{"compound": "Ti2InN", "space_group": "R3m", "system": "(11-20) surface, 7.6 Å film", "method": "r²SCAN", "mean distance to the nearest neighbour [Å]": 2.232, "distance between the film's outermost nuclei [Å]": 6.307, "shortest distance between two atoms [Å]": 1.921}
{"compound": "Sc4Te4Se", "space_group": "C2/m", "system": "(110) surface, 3.8 Å film", "method": "LDA", "remark": "doubtful: it includes the strain energy of another functional's geometry", "surface energy [J/m2]": 0.8}
{"compound": "Be17Ta2", "space_group": "#166", "system": "V_Be^× (12-fold site), calculated in a cell of 38 atoms", "method": "WC", "density of states within about 0.4 eV of the Fermi level [states/eV per atom]": 0.193}
{"compound": "Ca2Zn4InGa3", "space_group": "#115", "system": "V_Zn^× (site 1 of 3), calculated in a cell of 30 atoms", "method": "r²SCAN", "mean outward shift of the defect site's first shell of neighbours [Å]": -0.166, "largest shift of a host atom [Å]": 0.171}
{"compound": "TiMoSe3Te", "space_group": "P3m1", "system": "P substituting for Se (site 2 of 3), 1 in 12", "method": "optB88-vdW", "density of states within about 0.4 eV of the Fermi level [states/eV per atom]": 0.457}
{"compound": "Ag2Al7", "space_group": "#162", "system": "(11-20) slab, film 7.6 angstroms in thickness", "method": "r²SCAN", "density of states within about 0.2 eV of the Fermi level [states/eV per atom]": 0.365}
{"compound": "Cu2SnS3", "space_group": "#9", "system": "Bi_S (site 3 of 3), 1 in every 18 substituted", "method": "HSE06", "substitution energy [eV]": 2.5}
{"compound": "Pt3Al", "space_group": "I4/mcm", "system": "Co substituting for Al, 1 in 8", "method": "HSE06", "remark": "doubtful", "net spin moment of the cell [μB]": 3.903}
{"compound": "Pt3CuAl6", "space_group": "#156", "system": "(11-20) slab, film 8.4 angstroms in thickness", "method": "r²SCAN", "work function [eV]": 4.8}
{"compound": "Zr4MoIr3", "space_group": "#139", "system": "Ru_Ir (site 2 of 2), 1 in every 12 substituted", "method": "r²SCAN", "lattice constant a [Å]": 4.682, "lattice constant c [Å]": 13.00, "mean distance from the doped site to its 8 nearest neighbours [Å]": 2.845, "change in volume per atom [%]": -0.148}
{"compound": "Ti4SbN2S", "space_group": "#187", "method": "vdW-DF3-opt1", "density of states within about 0.4 eV of the Fermi level [states/eV per atom]": 0.495}
{"compound": "Au3Ag7Zn", "space_group": "#143", "system": "Li_Au, 1 in every 9 substituted", "method": "PET-OMAD-S (machine-learned potential)", "substitution energy [eV]": -0.6}